{"formula": "LaCo2As2", "sg": "I4/mmm, tetragonal", "case": "on the lattice of LaPd2As2", "xc": "GGA-PBE", "density of states within about 0.2 eV of the Fermi level [states/eV per atom]": 0.650, "spin polarisation near the Fermi level [%]": -10.04, "largest spin moment on one atom [μB]": 1.000, "Drude plasma energy (mean over directions) [eV]": 3.501, "Drude plasma energy (in the basal plane) [eV]": 3.319, "Drude plasma energy (along c) [eV]": 3.838}